Computed values

| compound | space group | theory | net magnetic moment [μB per atom] |
|---|---|---|---|
| Nb4Ba3O12 | No. 229 | r2SCAN | 0.00 |